DFT results

Q: What does DFT-PBEsol give for cubic CuNi4FeS8 (space group F-43m) (uniaxial [111] strain of +1%)?
A: The lattice parameter a is 9.340 Å, the ρ_calc is 4.979 g cm⁻³, the average nearest-neighbor distance is 2.183 Å, the shortest bond length from Ni to its first coordination sphere is 2.243 Å, the longest Ni bond length in the first coordination shell is 2.274 Å and the avg. transverse strain ε_T is -0.353 %.

Q: What does rSCAN give for AuCu3-type ThSn3 (remark: doubtful)?
A: The Fermi velocity averaged over the Fermi surface is 5.813 10⁵ m/s.